formula & space group & case & functional & remark & formation energy E$_f$ [eV] \\
\hline
InAlN2 & P3m1 & neutral Li interstitial, under +1.5% of biaxial strain in the (0001) plane (on the ordered crystal's own axes), 36-atom cell, from the pure elements & TPSS & doubtful: it includes the strain energy of another functional's geometry & 0.77 \\